r2SCAN gives Pd₅Au₆Sn (Immm, orthorhombic) a mean interband ε2 from 800 to 2500 nm of 38.
r2SCAN gives Ra2GeF8 (C2/m) a computed band gap of 6.64 eV.
r2SCAN predicts that YV₆Sn₄ (R3̄m, rhombohedral) has a mean Bader basin volume (Y) of 15.6 Å³, a mean Bader basin volume (V) of 13.4 Å³ and a mean Bader basin volume (Sn) of 25.6 Å³.
r2SCAN predicts that W2Cr3Fe (R-3m) has a log moment slope with log volume of 1.49 and a hydrostatic bulk modulus of 274 GPa.
r2SCAN+U gives Cu₄ZnW₅O₂₀ (P1, triclinic) a volume of 11.1 Å³ per atom.
r2SCAN+rVV10 gives C₁₂H₆N₁₈ORb₂ (C2/c, monoclinic) a distance to the next valence band of 0.00 eV.
r2SCAN+rVV10 predicts that Ba₃V₂Se₃S₄ (P6₃, hexagonal) has an electron mass (in the ab plane) of 14 m_e and an electron mass (along c) of 2.0 m_e.
r2SCAN gives MnAlGe (Cm) a log moment slope with log volume of 1.69 and a hydrostatic bulk modulus of 81.5 GPa.
r2SCAN+rVV10 shifted to the HSE06 gap gives metatelluric acid (Pc, monoclinic) a refractive index at long wavelengths of 1.83, an electronic permittivity of 3.34, a refractive index at 589 nm of 1.86, a birefringence at long wavelengths of 0.043, a birefringence at 589 nm of 0.044 and a Abbe number of 37.
r2SCAN+rVV10 shifted to the HSE06 gap predicts that Pd₂Se₃ (Pmmn, orthorhombic) has a computed onset above band gap of 0.74 eV, an onset of direct absorption at 10 per μm of 1.91 eV, a direct absorption at 589 nm of 21 per μm and an efficiency of an ideal solar cell 0.5 μm thick by direct absorption of 14.5 %.
r2SCAN predicts that Pd₅GeP (P4/mmm, tetragonal) has an electrons per atom (filled shells, Pd 4d) of 9.2, a band centre from the Fermi level (filled shells, Pd 4d) of -3.61 eV, an electrons per atom (filled shells, Ge 4s) of 1.5, a band centre from the Fermi level (filled shells, Ge 4s) of -9.06 eV, an electrons per atom (filled shells, Ge 4p) of 2.6 and a band centre from the Fermi level (filled shells, Ge 4p) of -4.44 eV.
r2SCAN gives the 99Ru Mössbauer spectrum of Ru2GaSn (P4/mmm) an isomer shift against Ru metal (Ru) of -0.71 mm/s, a quadrupole coupling (Ru) of -0.06 mm/s, a field gradient Vzz (Ru) of -0.75 ×10²¹ V/m² and a field gradient's asymmetry (Ru) of 0.57.
r2SCAN+rVV10 gives BaZnOTe (P3m1) a formation energy of -1.84 eV per atom.
r2SCAN gives V₂Co₃B₂ (Cmmm, orthorhombic) a formation energy of -0.44 eV per atom.
r2SCAN+rVV10 predicts that K2TeBr4 (I4/mmm) has a hole mass (in the ab plane) of 4.8 m_e and a hole mass (along c) of 4.1 m_e.
r2SCAN gives Sc₂Ti₃Si₄ (P2₁/c, monoclinic) a unscreened plasma energy of free electrons of 2.18 eV, a least unscreened plasma energy over polarisations of 2.07 eV, a lowest plasmon of 17.43 eV, a sunlight absorbed by an opaque piece of 49 %, a daylight through a 10 nm film of 28 % and a width of hyperbolic range of 0.00 eV.